Calculated properties

MoS2/MoS2/WS2 trilayer (bottom to top) with AbA BaB AbA stacking, anion positions in capital letters, lowest plane first, strained to remove the lattice mismatch by HSE06 on r²SCAN+rVV10 geometries (remark: not checked against measurements) → calculated Eg 1.57 eV
amorphous SiO2 film surface with an areal OH density of 4.1/nm², reaction O-H* + Ru(chd)(CO)3 → O-Ru(CO)3(chd·H)* (Ru(chd)(CO)3 = tricarbonyl(1,3-cyclohexadiene)ruthenium) at a full inhibitor layer of acetic acid (bound by AcOH + OH* → C2H3O2* + H2O; 3.4 per nm²), supercell area 1.45 nm², p_gas = 10 Pa by transition-state theory on optB88-vdW//r²SCAN+rVV10 (remark: not checked against measurements; one patch of a glass that a learned potential made; the slab has a lower form; with estimated vibrations) → log10 of the forward rate constant from the adsorbed state (s⁻¹) at 250 °C -16.3
antipolar orthorhombic (Pbca) ZrO2 doped with 6.25 cat.% Sb, charge-compensated by oxygen vacancies on 1.56% of the O sites, zero stress, one Zr30Sb2O63 special quasirandom structure (SQS) by r2SCAN (remark: not checked against measurements) → shortest axis of the pseudocubic unit cell 5.056 Å, intermediate axis length of the pseudocubic unit cell 5.122 Å, long-axis lattice parameter of the pseudocubic cell 5.290 Å
reactant complex (RC) of the protolysis WO2Cl2(g) + HCOOH(g) → WO2(HCOO)Cl(g) + HCl(g), singlet state by ωB97M-V//ωB97X-D3(BJ) (remark: not checked against measurements) → H_rel (298 K, separated reactants as zero) -63.2 kJ mol⁻¹
gas-phase reaction HfCl3(OtBu) → HfCl3(OH) + Me2C=CH2 by ωB97M-V//PBE0-D3(BJ) (remark: not checked against measurements) → reaction enthalpy at 298 K 80.9 kJ mol⁻¹, ΔrG (298 K, 1 bar) 26 kJ mol⁻¹, ΔrG (500 K, 1 bar) -15 kJ mol⁻¹, ΔrG (700 K, 1 bar) -56 kJ mol⁻¹
HF adsorbed on chlorinated α-Al2O3(0001), with 5.1 terminal Cl and 5.1 bridging OH per nm², molecular adsorption, coverage 0.73 nm⁻² by r²SCAN+rVV10 → deformation energy of the surface 0.19 eV, adsorbate deformation energy 0.02 eV, adsorbate-surface interaction energy relative to the deformed fragments -0.73 eV, dispersion component of the adsorption energy from the nonlocal correlation functional -0.11 eV, zero-point vibrational energy difference upon adsorption 0.07 eV, ω_max of the adsorbate (harmonic) 3453 cm^-1
gas-phase abstraction pathway from RhH(CO)4 + H to Rh(CO)4 + H2 by ωB97M-V//ωB97X-D3(BJ) → Eckart tunnelling factor κ at 100 °C for the highest TS 1.1, Eckart tunnelling factor κ at 200 °C for the highest TS 1.1, Eckart tunnelling factor κ at 300 °C for the highest TS 1, Eckart tunnelling factor κ at 400 °C for the highest TS 1
fifth transition state in the aqueous cleavage of the Si-N bond of Si(NH2)3-NHSiH3 (a cluster model of silicon nitride) by water (helped by NH4⁺), 3 further explicit waters, etchant at 1 mol/L, associative path; at this point: H transfer by B3LYP-D4/C-PCM → r(Si–N_leaving) 2.013 Å, magnitude of the imaginary wavenumber 1066 cm^-1
W adatom on freestanding pristine 1H-WSe2 monolayer, biaxially stretched by 4% by r²SCAN+rVV10 (remark: this method missed its lab check) → −ΔE_ads at the most stable site, relative to the free atom 5.13 eV, energy of the W atom at its global minimum site, bulk W as reference 3.23 eV
clean Ge(001)-2x1 with its in-plane lattice constant changed by −1.5%, reaction GeH4(g) → GeH3* + H* (dissociative adsorption) at the two atoms of one dimer (bare Ge and bare Ge), slab model with a 2.48 nm² lateral cell by transition-state theory on rev-vdW-DF2//r²SCAN+rVV10 (remark: r2SCAN+rVV10 missed its lab check on barriers) → common logarithm of the barrier-crossing frequency per free site, in s⁻¹, from the gas at 1 Torr and 300 °C -0.9, common logarithm of the barrier-crossing frequency per free site, in s⁻¹, from the gas at 1 Torr and 400 °C -0.3, common logarithm of the barrier-crossing frequency per free site, in s⁻¹, from the gas at 1 Torr and 500 °C 0.2, log10 k_ads→TS (k in s⁻¹) at 300 °C 6.4, log10 k_ads→TS (k in s⁻¹) at 400 °C 7.3, log10 k_ads→TS (k in s⁻¹) at 500 °C 7.9
InGaZnO4 in P2/m, In vacancy (VIn), Ga and Zn ordered in rows, charge -1, spin 1, on the In site with 6 O at a mean 2.19 Å, about C2h symmetry, nucleus: Ga with 5 O at 1.87 to 2.17 Å, 3.7 Å from the atom with the most spin, mean of 4 alike by r²SCAN on HSE06 geometries (remark: this charge is never the stable one; the isotropic part lacks core polarization; in a test radical the isotropic part was over 25% off the all-electron value) → A_iso(⁶⁹Ga) -3.39 MHz, ⁶⁹Ga anisotropic hyperfine parameter b (A∥ = a + 2b) 0.17 MHz
Ru(0001) (clean surface), reaction HfCp(NMe2)3 → Hf(C5H5)(NMe2)2* + NMe2* (HfCp(NMe2)3 = (cyclopentadienyl)tris(dimethylamido)hafnium) at a full inhibitor layer of 2,2,6,6-tetramethyl-3,5-heptanedione (enol) (bound by Hthd → C11H19O2* + ½ H2; 1.9 per nm²), supercell area 1.57 nm², p_gas = 10 Pa by transition-state theory on optB88-vdW//r²SCAN+rVV10 (remark: not checked against measurements; from a constrained structure, not a true saddle; the final products' energy is unknown; the inhibitors move aside, over an unknown barrier; with estimated vibrations) → log10(net TOF / s⁻¹) at 150 °C, without competing reactions -46.6, log10(net TOF / s⁻¹) at 250 °C, without competing reactions -39.0, log10(net TOF / s⁻¹) at 350 °C, without competing reactions -33.8
the aqueous cleavage of the Si-Si bond of SiH2(OH)-Si(GeH3)3 (a cluster model of SiGe) by HF2⁻, 3 further explicit waters, etchant at 1 mol/L, associative path by ωB97M-V/SMD//B3LYP-D4 (remark: this method missed its lab check) → electronic energy of the exit-channel complex relative to the separated-reactant asymptote -162.1 kJ mol⁻¹
amorphous phase of In-Ga-Zn-O with 2:2:1 cation stoichiometry, O atom (bonded to 2 In and 1 Ga at 1.83 to 2.17 Å), pristine structure from quench run 6 by r²SCAN with semicore states (remark: such values missed their lab check; a learned potential made the glass) → nuclear quadrupole coupling constant C_Q of ¹⁷O 5.08 MHz
H2 adsorbed on Mo(321) precovered with 16.2 Si per nm², 1.11 nm² cell by rev-vdW-DF2 (remark: this method missed its lab check on clean surfaces) → E_ads (negative if bound) -0.07 eV
Pd5TlAs in P4/mmm, at the r2SCAN equilibrium geometry by PBEsol + Boltzmann transport with a constant relaxation time (remark: the same calculation in r2SCAN missed its lab check on Hall coefficients for a constant mean free path; a component's sign depends on the scattering that is assumed) → weak-field ordinary Hall coefficient at 295 K with the magnetic field along the a axis 2.22 ×10⁻¹⁰ m³/C, low-field ordinary Hall coefficient RH at 295 K for B ∥ c 3.33 ×10⁻¹⁰ m³/C, directional mean of the ordinary Hall coefficient for ωcτ ≪ 1 at 295 K (RH < 0 for electrons) 2.59 ×10⁻¹⁰ m³/C